## the reaction CH2CCH2* + O* → CH2CCH* + OH* on Mo(111)
harmonic transition-state theory on rev-vdW-DF2 results
remark: this method missed its lab check on barriers
lg(kf/s⁻¹) at 200 °C, site-normalised, unit coverages: 3.0
lg(kf/s⁻¹) at 300 °C, site-normalised, unit coverages: 4.8
lg(kf/s⁻¹) at 400 °C, site-normalised, unit coverages: 6.0
base-10 logarithm of the per-site reverse rate constant in s⁻¹ at 300 °C and unit coverages: 2.9

## reaction Ru(dmpd)2* → Ru(CH3C(CH)CHC(CH2)CH3)(dmpd)* + H* on Ru(0001), dmpd: 2,4-dimethylpentadienyl
harmonic transition-state theory on r2SCAN+rVV10//rev-vdW-DF2 results
remark: the same calculation in rev-vdW-DF2 missed its lab check on barriers; the barrier may be too low, as DFT didn't follow the whole path; no saddle, as the path falls straight to the products
log10 of the rate constant of the forward reaction in s⁻¹ at 200 °C: 13.0
log10 of the rate constant of the forward reaction in s⁻¹ at 300 °C: 13.1
log10 of the rate constant of the forward reaction in s⁻¹ at 400 °C: 13.1
base-10 logarithm of the per-site reverse rate constant in s⁻¹ at 300 °C and unit coverages: -20.3
log10 of the reactive sticking probability at 300 °C: 0.0